Formula	Space group	System	Theory	Remark	Fault energy [mJ/m²]
silicon carbide	F-43m, cubic	CTB on (111), rotation twin, 2% biaxial tensile strain in the plane	LDA on r2SCAN geometries	not checked against measurements	-1.1
gallium antimonide	F-43m, cubic	antiphase domain boundary on (110), εzz = +3% (z ∥ plane normal), enthalpy at the corresponding fixed σzz	PBEsol on r2SCAN geometries	not checked against measurements	166
CdTe	F-43m	intrinsic stacking fault on (111)	r2SCAN with an RPA correction	-	6.1
aluminum arsenide	F-43m, cubic	CTB on (111), rotation twin, +3% strain along the plane normal (tension positive), mechanical work at that constant stress taken into account	HSE06 on r2SCAN geometries	not checked against measurements	6.8
silver	Fm-3m, cubic	ISF lying in the (111) plane, 2% biaxial tensile strain in the plane	r2SCAN	not checked against measurements	23.8
zinc sulfide	P63mc, hexagonal	I1 stacking fault on (0001)	LDA on r2SCAN geometries	not checked against measurements	-9.4
aluminum antimonide	F-43m, cubic	ISF lying in the (111) plane, at an electron carrier density ne of 2×10^20 cm^-3	HSE06 on r2SCAN geometries	not checked against measurements	25.6
vanadium	Im-3m, cubic	CTB on (112), laterally displaced from the ideal structure	LDA on r2SCAN geometries	not checked against measurements	263
ZnO	P63mc	extrinsic stacking fault on (0001)	HSE06 on r2SCAN geometries	not checked against measurements	123
gallium arsenide	F-43m, cubic	antiphase domain boundary on (112), translation state displaced in-plane from the ideal structure, arithmetic mean of two crystallographically distinct boundaries	HSE06 on r2SCAN geometries	not checked against measurements; the cell has little or no gap; the two boundaries charge each other, so it depends on their spacing	723
aluminum nitride	P63mc, hexagonal	IDB* configuration of the (10-10) inversion domain boundary, normal strain of −3% across the plane (negative = compressive), σ⊥ held at the resulting value and its work included	PBEsol on r2SCAN geometries	not checked against measurements	288
InP	F-43m	antiphase boundary on (110), after sliding sideways from the ideal structure, under 3% tensile strain along the plane's normal, counting the work against that constant stress	r2SCAN	not checked against measurements	469
zinc telluride	F-43m, cubic	ISF lying in the (111) plane, p-type, carrier concentration 10×10²⁰ cm⁻³	r2SCAN	not checked against measurements	22.8
Cu	Fm-3m	intrinsic stacking fault on (111), under 3% tensile strain along the plane's normal, counting the work against that constant stress	RPBE on r2SCAN geometries	not checked against measurements	29.3
boron arsenide	F-43m, cubic	antiphase domain boundary on (110), laterally displaced from the ideal geometry, in-plane biaxial strain ε = −2%	LDA on r2SCAN geometries	not checked against measurements	336
titanium nitride	Fm-3m, cubic	(111) CTB centred on a cation layer	PBEsol on r2SCAN geometries	not checked against measurements	396
Ir	Fm-3m	intrinsic stacking fault on (111), under 3% tensile strain along the plane's normal, counting the work against that constant stress	LDA on r2SCAN geometries	not checked against measurements	361
carbon	Fd-3m, cubic	ISF lying in the (111) plane, 2% biaxial tensile strain in the plane	r2SCAN	not checked against measurements	410
zirconium	P63/mmc, hexagonal	I1 stacking fault on (0001), 2% biaxial tensile strain in the plane	RPBE on r2SCAN geometries	not checked against measurements	152
Ir3Ta	Pm-3m, cubic	complex stacking fault (CSF) on (111), R = 1/6[11-2]	LDA on r2SCAN geometries	the same calculation in r2SCAN missed its lab check	848
indium arsenide	F-43m, cubic	CTB on (111), ortho-twin, ε∥ = −2% (biaxial)	HSE06 on r2SCAN geometries	not checked against measurements	10.0
rhenium	P63/mmc, hexagonal	I2 stacking fault on (0001), εzz = +3% (z ∥ plane normal), enthalpy at the corresponding fixed σzz	r2SCAN	not checked against measurements	171
yttrium	P63/mmc, hexagonal	extrinsic (extra-plane) stacking fault on (0001)	LDA on r2SCAN geometries	not checked against measurements	47.5
the I2 stacking fault on (0001) in a random wurtzite Ga0.833In0.167N alloy	-	without segregation	PBEsol on r2SCAN geometries	the same calculation in r2SCAN missed its lab check	51.1
cadmium sulfide	P63mc, hexagonal	(11-20) prismatic stacking fault, R = 1/2[1-101]	HSE06 on r2SCAN geometries	not checked against measurements	245
TiAl	P4/mmm	coherent twin boundary on (111), under 3% compressive strain along the plane's normal, counting the work against that constant stress	r2SCAN	not checked against measurements; a lower, probably false magnetic state was set aside	74.1
(111) intrinsic stacking fault in a zinc-blende ZnSe0.75Te0.25 random alloy	-	neglecting segregation	PBEsol on r2SCAN geometries	the same calculation in r2SCAN missed its lab check	19.4
InN	P63mc	I2 stacking fault on (0001), with 2×10²⁰ free holes per cm³	LDA on r2SCAN geometries	not checked against measurements	67.9
the I2 stacking fault on (0001) in a random wurtzite Al0.833In0.167N alloy	-	without segregation	PBEsol on r2SCAN geometries	the same calculation in r2SCAN missed its lab check	124
gallium nitride	P63mc, hexagonal	I1 stacking fault on (0001), εzz = +3% (z ∥ plane normal), enthalpy at the corresponding fixed σzz	r2SCAN	not checked against measurements	21.0
PbSe	Fm-3m	coherent twin boundary through the anions on (111)	PBEsol on r2SCAN geometries	not checked against measurements	110
ruthenium	P63/mmc, hexagonal	I2 stacking fault on (0001), 2% biaxial compressive strain in the plane	LDA on r2SCAN geometries	not checked against measurements	601